First-principles data

When ordered Zr$_{0.25}$Ti$_{0.75}$O$_2$ (space group C222, no. 21) (+1% [010] uniaxial strain) is calculated with MACE-MPA-0 (machine-learned potential), the volume is 12.6 Å³/atom.

When ordered Hg$_{0.8}$Zn$_{0.2}$Te (space group I$\bar{4}$m2, no. 119) ((110) in-plane biaxial strain of +2.25%) is calculated with DFT (PBE), the unit-cell parameter a is 4.631 angstrom, the unit-cell edge length c is 33.58 angstrom, the density is 6.952 g/cm^3, the average nearest-neighbour interatomic distance is 2.845 angstrom, the minimum first-shell coordination distance d$_{min}$ of Zn is 2.739 angstrom and the maximum first-shell Zn–neighbour separation r$_{max}$ is 2.739 angstrom.